Computed values

Calculations on BaSc<sub>12</sub>Al<sub>6</sub>N<sub>9</sub> [P-31m, #162] with DFT-r2SCAN yield an enthalpy of formation of -1.4 eV per atom. Calculations on Cr<sub>2</sub>SnO<sub>6</sub>(101) [P4<sub>2</sub>/mnm, #136] with DFT-r2SCAN yield an E<sub>vac</sub> − E<sub>F</sub> of 6.6 eV. With DFT-r2SCAN, we obtain for scheelite-type barium tungstate [I4<sub>1</sub>/a, #88] a shear modulus G of 26 GPa and a Young's modulus of 69 GPa. With r²SCAN+rVV10, we obtain for Ni<sub>3</sub>ZnC [Pm-3m, #221] a computed E<sub>gap</sub> of 0.0 eV. Calculations on silver(I) fluoride [P6<sub>3</sub>/mmc, #194] with DFT-r2SCAN yield a net magnetic moment μ of 0.0 μ_B/atom. Calculations on AlV<sub>4</sub>O<sub>8</sub> [R3m, #160] (element: Li) with r²SCAN+U yield a computed electronic band gap with the voids filled by Li atoms of 1.31 eV. Calculations on Hg2TaF6 [P-31m] with r²SCAN+rVV10 yield a density of 7.96 g cm⁻³, a decomposition energy (negative if stable) of 22 meV atom⁻¹, a cohesive energy of 4.34 eV per atom and an electronic DOS g(E<sub>F</sub>) of 0.06 per eV per atom. With DFT-HSE06, we obtain for W2As3S4 [P312] a computed smallest direct band-gap energy E<sub>g</sub>,dir of 1.95 eV and a computed electronic band gap E<sub>g</sub> with SOC included of 1.10 eV. With r²SCAN+rVV10, we obtain for PtSnI<sub>6</sub> [R-3, #148] a shear modulus G of 12 GPa and a Young's modulus of 31 GPa. With DFT-r2SCAN, we obtain for Sn<sub>3</sub>O<sub>2</sub>F<sub>2</sub> [Cmc2<sub>1</sub>, #36] a volume of 18 Å^3/atom. With DFT-HSE06, we obtain for Tb<sub>2</sub>NBr<sub>3</sub> [C2/m, #12] (remark: 4f levels left out) a computed E<sub>gap</sub> of 2.7 eV. Calculations on chrysoberyl (beryllium aluminate) with DFT-r2SCAN (remark: without LO-TO splitting) yield a maximum zone-center phonon frequency (no LO-TO splitting) of 974 1/cm. Calculations on CoScCrO<sub>4</sub>(110) [Imma, #74] (slab: large) with the study of adsorption in HSE06 (starting from r²SCAN's structures) yield a CO adsorption energy (HSE06) of -0.61 eV. Calculations on RuZn<sub>2</sub>H<sub>6</sub> [R-3, #148] with DFT-r2SCAN yield a shear modulus G of 18 GPa and a Young's modulus of 45 GPa. With r²SCAN+rVV10, we obtain for InTa<sub>2</sub>WSe<sub>6</sub> [P-6, #174] a net magnetic moment μ of 0.0 μ_B/atom. With DFT-r2SCAN, we obtain for KLaCu<sub>2</sub>Sb<sub>2</sub>S<sub>6</sub> [Pmn2<sub>1</sub>, #31] a computed smallest direct band-gap energy E<sub>g</sub>,dir of 1.11 eV.